Computed values

We ran r²SCAN on Pt₄Sc₃Sn₄ (Immm, orthorhombic) and found that its resistivity times mean free path along worst axis is 49.2 ×10⁻¹⁶ Ω m².
We ran r²SCAN on CaIn₂Sc (P4/mmm, tetragonal) and found that its resistivity times mean free path along worst axis is 18.7 ×10⁻¹⁶ Ω m².
We ran r2SCAN+rVV10 on La8SiP3Cl4 (R-3m) and found that its resistivity times mean free path along worst axis is 33.3 ×10⁻¹⁶ Ω m².
When Ag₃Al₂Au₈ (P2/m, monoclinic) is calculated with r²SCAN, the resistivity times mean free path along worst axis is 15.6 ×10⁻¹⁶ Ω m².
When Sc₃Sn₂Zr (Cmmm, orthorhombic) is calculated with r²SCAN, the resistivity times mean free path along worst axis is 38.2 ×10⁻¹⁶ Ω m² and the spin polarisation of current is 14 %.
We ran r²SCAN on BaOP₂Ti₂ (P4/mmm, tetragonal) and found that its resistivity times mean free path along worst axis is 155 ×10⁻¹⁶ Ω m².
We ran r²SCAN on Ba3Lu2O7 (I4/mmm) and found that its resistivity times mean free path along worst axis is 278 ×10⁻¹⁶ Ω m² and its spin polarisation of current is -99 %.
When Sc2SeS (R3m) is calculated with r²SCAN, the resistivity times mean free path along worst axis is 191 ×10⁻¹⁶ Ω m².
When In₃Sc₂Ti (Cmmm, orthorhombic) is calculated with r²SCAN, the resistivity times mean free path along worst axis is 32.1 ×10⁻¹⁶ Ω m² and the spin polarisation of current is -29 %.
When As₂InK₂Sr (Pmc2₁, orthorhombic) is calculated with r2SCAN+rVV10, the resistivity times mean free path along worst axis is 614 ×10⁻¹⁶ Ω m².
We ran r²SCAN on Ti2Ir2GaAl (P-6m2) and found that its resistivity times mean free path along worst axis is 16.5 ×10⁻¹⁶ Ω m².
We ran r²SCAN on AuLa₆Ni₂ (Immm, orthorhombic) and found that its resistivity times mean free path along worst axis is 41.1 ×10⁻¹⁶ Ω m².
When Al₂Ni₇Y₃ (R3̄m, rhombohedral) is calculated with r²SCAN, the resistivity times mean free path along worst axis is 20.4 ×10⁻¹⁶ Ω m².
When Sc6GeTe5 (C2/m) is calculated with r²SCAN, the resistivity times mean free path along worst axis is 24.8 ×10⁻¹⁶ Ω m².
When Bi₂NbZr₆ (P6̄2m, hexagonal) is calculated with r²SCAN, the resistivity times mean free path along worst axis is 28.9 ×10⁻¹⁶ Ω m².
When Ag₆BaGe₂ (P4/mmm, tetragonal) is calculated with r²SCAN, the resistivity times mean free path along worst axis is 17.1 ×10⁻¹⁶ Ω m².
When Hf₄Mn (I4/m, tetragonal) is calculated with r²SCAN, the resistivity times mean free path along worst axis is 21.1 ×10⁻¹⁶ Ω m².
We ran r²SCAN on Pd₂TiZn₃ (P4mm, tetragonal) and found that its resistivity times mean free path along worst axis is 32.5 ×10⁻¹⁶ Ω m².
When GeLaPd₂Si (I4mm, tetragonal) is calculated with r²SCAN, the resistivity times mean free path along worst axis is 15.4 ×10⁻¹⁶ Ω m².
When NiP₄Si₄ (P1, triclinic) is calculated with r²SCAN, the resistivity times mean free path along worst axis is 259 ×10⁻¹⁶ Ω m².
When MgNi₂Sn₂ (Pmmn, orthorhombic) is calculated with r²SCAN, the resistivity times mean free path along worst axis is 26.4 ×10⁻¹⁶ Ω m².
When Ba₂NNiSb (P4/mmm, tetragonal) is calculated with r2SCAN+rVV10, the resistivity times mean free path along worst axis is 431 ×10⁻¹⁶ Ω m².
When copper(I) antimonide (P6₃/mmc, hexagonal) is calculated with r²SCAN, the resistivity times mean free path along worst axis is 16.6 ×10⁻¹⁶ Ω m².
When AgAu₃Sb₄Sr₂ (P4̄m2, tetragonal) is calculated with r2SCAN+rVV10, the resistivity times mean free path along worst axis is 63.4 ×10⁻¹⁶ Ω m².
When BGe₂Ir₃Sc₃ (P6̄2m, hexagonal) is calculated with r²SCAN, the resistivity times mean free path along worst axis is 78.5 ×10⁻¹⁶ Ω m².
When BaBi₂PdPt (P2₁/m, monoclinic) is calculated with r2SCAN+rVV10, the resistivity times mean free path along worst axis is 43.9 ×10⁻¹⁶ Ω m².
We ran r²SCAN on SYZr (P4/nmm, tetragonal) and found that its resistivity times mean free path along worst axis is 36.7 ×10⁻¹⁶ Ω m².
We ran r²SCAN on Ca₂Cu₂GePd₅ (P4/mbm, tetragonal) and found that its resistivity times mean free path along worst axis is 26.9 ×10⁻¹⁶ Ω m².
We ran r²SCAN on Au₅Y₂Zn₃ (Cmc2₁, orthorhombic) and found that its resistivity times mean free path along worst axis is 44.9 ×10⁻¹⁶ Ω m².
When La₅PSe₄ (I4/mmm, tetragonal) is calculated with r2SCAN+rVV10, the resistivity times mean free path along worst axis is 21.7 ×10⁻¹⁶ Ω m².
When Ta₃Zn₄ (I4/mmm, tetragonal) is calculated with r²SCAN, the resistivity times mean free path along worst axis is 28.9 ×10⁻¹⁶ Ω m².
We ran r²SCAN on Al₂La₃Zn (P3̄m1, trigonal) and found that its resistivity times mean free path along worst axis is 26.7 ×10⁻¹⁶ Ω m².